When the band of the C-H stretch of CH2 bonded to two C (mixed with the symmetric C-H stretch of CH2 bonded to two C; one mode per cell) at the reacting site after the step O-H* + Ir(EtCp)(cod) → O-Ir(cod)* + EtCpH (cod = 1,5-cyclooctadiene) on α-cristobalite SiO2(101) with 4.9 single silanols per nm² (1.6 nm² cell) is calculated with r²SCAN+rVV10 (remark: the product may have lower forms), the mean length of the stretching bonds is 1.099 Å, the Cartesian force constant between the bond's two atoms (along the bond) is 28.2 eV/Å² and the share of the named motion in the band is 69 %.
When a gallium vacancy near the interface of Al$_2$O$_3$ with the As-terminated (001) surface of In$_{0.5}$Ga$_{0.5}$As (interface 1 (Al$_2$O$_3$ on the upper As-terminated (001) face of In$_{0.5}$Ga$_{0.5}$As), 2.4 Å into In$_{0.5}$Ga$_{0.5}$As, bonded to 4 As) is calculated with HISS (remark: one site in one model; one charge is only metastable; includes a wider rearrangement of the stack; not converged with the cell's size; a lower state of another sort isn't counted; the same calculation in HSE06 missed its lab check), the transition level above valence band of In0.5Ga0.5As (0/-1) is -0.45 eV.
When the reaction SiH2Cl* → SiH2* + Cl* (further dissociation; following SiH2Cl2 → SiH2Cl* + Cl*; the grafted Si is bonded to three Co of the surface) on clean Co(0001) (surface cell area 0.84 nm²) is calculated with r²SCAN+rVV10 (remark: not checked against measurements), the activation barrier is 0.15 eV and the reverse barrier is 0.46 eV.
We ran RPBE//r²SCAN+rVV10 on the etch reaction LaCl3(s) + dmpe(g) → LaCl3(dmpe)(g) (dmpe = 1,2-bis(dimethylphosphino)ethane) of LaCl$_3$ (bulk) [P63/m] (remark: only r2SCAN+rVV10 has a lab check's verdict) and found that its overall reaction energy per atom removed is 0.22 eV.
When Fe diffusion along the Σ7(321)[$\bar{1}$11] STGB in fcc Al is calculated with RPBE (remark: the same calculation in r2SCAN missed its lab check; metastable, as the host can rebuild around the defect), the energy of the pair of substitutional Fe and a vacancy on Al sites above the most stable state of Fe there is 0.56 eV.
When an O atom (bonded to 3 Ga; 3.08 Å from the defect) at interstitial H (charge -1; as H on metal; nearest metals Ga at 1.7 Å, Ga at 1.9 Å, In at 3.3 Å, Ga at 3.4 Å and Ga at 3.4 Å) in amorphous indium-gallium oxide (1:2 In:Ga) is calculated with r²SCAN (remark: not checked against measurements; a learned potential made the glass; usually not the lowest form at this charge; without the cell's charged background, about 0.2 eV higher per unit of positive charge; with the core hole its sign may differ), the initial-state O 1s binding-energy shift (relative to its element's mean in the defect-free film) is 0.06 eV and the initial-state O 1s binding-energy shift (relative to the same atom without the defect) is 0.02 eV.
When the Fe-Ca pair (Fe$_{\mathrm{Ga}}$–Ca$_{\mathrm{Ga}}$) in β-Ga$_2$O$_3$ (charge -1, spin 5/2, on the Ga site with 6 O at a mean 2.00 Å and the Ga site with 6 O at a mean 2.00 Å, about C1 symmetry, nucleus: O with 1 Ga at 1.80 Å, 1 Fe at 1.88 Å and 1 Ca at 2.21 Å, 1.88 Å from the atom with the most spin) is calculated with r²SCAN on HSE06 geometries, the quadrupole coupling eQVzz/h of ¹⁷O is -4.21 MHz and the net spin on the atom (in its Voronoi cell) is 0.214 electrons.
When N at an interstitial site in cubic GaAs (charge -1, Cs symmetry, local vibrational mode: the 2nd highest of 3) is calculated with RPBE at r²SCAN's lattice, the harmonic wavenumber (64-site cell, one k-point) is 599 cm-1.
When a Ga atom (bonded to 4 O at 1.83 to 1.88 Å) in amorphous In-Ga-Zn oxide (In:Ga:Zn = 1:3:2) (defect-free, quenched sample 8) is calculated with HSE06 on r²SCAN geometries (remark: such values missed their lab check; a learned potential made the glass), the quadrupole coupling C_Q of ⁷¹Ga is 11.7 MHz.
We ran DD-r²SCAN on N on O's site in monoclinic ZrO2 [P21/c] (on the O site with 3 Zr neighbours at a mean 2.09 Å, net spin 1 μB at charge +4 and 0 μB at charge +3, in a metastable form at charge +4) (remark: it has rearranged away from the named sites; one charge is never the lowest (negative U); the spin is unsure; the host also self-traps holes; such barriers missed their lab check, and real ones can be far lower) and found that its classical capture barrier from the configuration-coordinate curves (hole capture at charge +3) is 0.04 eV and its Marcus capture barrier (hole capture at charge +3) is 0.04 eV.
When polar orthorhombic (Pca21) HfO2 with Sc on 12.5% of the cation sites and compensating vacancies on 3.12% of the O sites ((001) film at 0% biaxial strain, one quasi-random Hf28Sc4O62 cell, uniform polarization reversal with oxygen crossing the cation planes, through Pbcm) is calculated with r²SCAN+rVV10, the mean travel of the anions relative to the cations is 0.740 Å and the effective charge of an anion over its travel is -2.03 e.
When an isolated Ni adatom on 2 ML of pseudomorphic Ni on Ru(0001) is calculated with transition-state theory on PBEsol (remark: not checked against measurements; it's partly embedded in the top layer; the added element's arrangement is assumed; the prefactor is assumed, and may be tenfold off; only a scale, as the barrier is under 3 kT), the rate per path of exchange with a surface atom (250 °C) is 1.2e+12 s⁻¹ and the rate per path of exchange with a surface atom (400 °C) is 2.5e+12 s⁻¹.
When an O atom (bonded to 1 In and 3 Zn; 2.44 Å from the defect) at interstitial H (charge +1; as a hydroxyl; nearest metals Zn at 2.3 Å, Zn at 2.5 Å, Zn at 2.5 Å, In at 2.6 Å and Zn at 2.7 Å) in amorphous In-Zn oxide (In:Zn = 1:2) is calculated with r²SCAN (remark: not checked against measurements; a learned potential made the glass; without the cell's charged background, about 0.2 eV higher per unit of positive charge; with the core hole its sign may differ), the initial-state O 1s binding-energy shift (relative to its element's mean in the defect-free film) is -0.28 eV and the initial-state O 1s binding-energy shift (relative to the same atom without the defect) is -0.21 eV.
When a free-standing (001) film of 6 cation layers cut from monoclinic (P21/c) HfO2 (2×1 cell, bare, doped with 1 Al for Hf and 1 F for O per 53 Å² cell, dopants in the outermost cation layer) is calculated with r²SCAN+rVV10 (remark: not checked against measurements; includes a lasting rearrangement of the host; the k-mesh can miss a band edge), the ionisation energy (face near the dopants) is 8.01 eV, the ionisation energy (far face) is 7.41 eV, the electron affinity (face near the dopants) is 3.83 eV, the electron affinity (far face) is 3.22 eV and the calculated band gap (counting any surface states) is 4.19 eV.
When solid C3H12BN (SMILES [BH3-][NH2+]CCC) (4 formula units per primitive cell of the P21/c molecular crystal) is calculated with PBE0-D4//rev-vdW-DF2 (remark: the same calculation in rev-vdW-DF2 missed its lab check on differences between like compounds; melting and decomposition are ignored), the log10 of the vapor pressure in Pa (25 °C) is -0.6, the log10 of the vapor pressure in Pa (75 °C) is 1.6, the log10 of the vapor pressure in Pa (125 °C) is 3.2, the log10 of the vapor pressure in Pa (175 °C) is 4.4 and the sublimation temperature at a vapor pressure of 1 Torr is 363 K.
When the reaction N2H4* → 2 NH2* on Rh(211) precovered with 1.7 (MeCp) per nm² (1.78 nm² surface supercell) is calculated with harmonic transition-state theory on optB88-vdW//rev-vdW-DF2 (remark: the same calculation in rev-vdW-DF2 missed its lab check on clean surfaces' barriers; the layer has a lower arrangement that the search missed), the log10 of the forward rate constant in s⁻¹ (200 °C) is 9.5, the log10 of the forward rate constant in s⁻¹ (300 °C) is 10.1, the log10 of the forward rate constant in s⁻¹ (400 °C) is 10.6 and the log10 of the backward rate constant in s⁻¹ (300 °C, per site at unit coverages) is -10.6.
We ran B3LYP-D4/C-PCM with no outer waters on aqueous [Ga(C6H5N3)2(H2O)4]³⁺ (octahedral, singlet, ligand bound by 2 ring N, protonated at ring N ×2; ligand, in any protonation state: benzotriazole) and found that its bond length from Ga to the ligand's ring N is 2.023 Å, its shortest bond length from Ga to water is 2.023 Å and its longest bond length from Ga to water is 2.030 Å.
We ran rev-vdW-DF2 on N(CH$_3$)$_3$* → CH$_3$N(CH$_2$)CH$_3$* + H*, Al/Cu-terminated θ-CuAl$_2$(101) and found that its C-H distance in the transition state (breaking bond) is 1.67 Å, its magnitude of the transition state's imaginary frequency (rigid slab) is 1119 cm-1, its net Bader charge on the adsorbate in the transition state is -0.50 e and its zero-point correction to the forward barrier is -0.18 eV.
When the reaction MoO2(acac)2* → MoO(acac)2* + O* on Mo(110) precovered with 1.1 acac per nm² (1.75 nm² cell, acac: acetylacetonate) is calculated with harmonic transition-state theory on rev-vdW-DF2 (remark: this method missed its lab check on clean surfaces' barriers; the saddle has no imaginary mode on a rigid slab; the search may have missed a lower arrangement of the layer; may be too fast, as any rise to the separated fragments isn't counted), the log10 of the reaction probability per collision from the gas (300 °C, if the layer doesn't block it) is 0.0.
We ran PBEsol ΔSCF on r²SCAN+rVV10 geometries on a surface Hf atom (bonded to 3 F and 4 O, and to O of the adsorbate; 2.7 Å below the adsorbate-free surface's top heavy atom) beside adsorbed atomic O on HfO$_2$($\bar{1}$11) (monoclinic, fluorinated, F coverage 18.3 nm⁻²) (surface concentration Γ = 0.76 nm⁻²) (remark: its lab check passed, but had no case like this; the surface is metastable, as it has a lower form; a bond of the surface opens; less sure for a transition metal in a compound) and found that its core-level Hf 4f7/2 binding-energy shift (relative to the substrate's own line) is 0.76 eV.
When a Ni substitutional on Si in sinoite (Si$_2$N$_2$O) (charge +1, spin 5/2, about C1 symmetry, nucleus: Si with 1 O at 1.61 Å and 3 N at 1.71 to 1.75 Å, 3.04 Å from the atom with the most spin, mean of 2 alike) is calculated with DD-PBE0 on HSE06 geometries (remark: the isotropic part lacks core polarization), the isotropic ²⁹Si hyperfine coupling a is 5.27 MHz and the axial ²⁹Si hyperfine coupling b (A∥ = a + 2b) is -0.23 MHz.
When an O atom (bonded to 4 Zn; 3.52 Å from the defect) at interstitial H (charge -1; as H on metal; nearest metals Zn at 1.7 Å, Ga at 1.7 Å, Zn at 2.7 Å, Zn at 3.0 Å and Zn at 3.1 Å) in amorphous gallium-zinc oxide (1:2 Ga:Zn) is calculated with r²SCAN (remark: such values missed their lab check; a learned potential made the glass; usually not the lowest form at this charge), the quadrupole coupling C_Q of ¹⁷O is -1.91 MHz and the field-gradient asymmetry η is 0.79.
We ran RPBE//r²SCAN+rVV10 on the removal of one surface atom as W(g) on initially unpassivated tungsten (110) surface with sulfur adsorbed to an areal density of 10.6 atoms/nm² (surface unit cell of 0.85 nm²) (remark: not checked against measurements; an upper bound) and found that its removal energy (at the easiest site found, with any ligands taken from the surface) is 8.06 eV.
When Mg,Mo-codoped polar orthorhombic HfO$_2$ (Pca2₁) with 3.12% Mg and 3.12% Mo on the cation sites (stress-free, Hf$_{30}$MgMoO$_{64}$ SQS supercell, one configuration) is calculated with r²SCAN (remark: not checked against measurements), the Hill bulk modulus is 199 GPa and the Hill shear modulus is 110 GPa.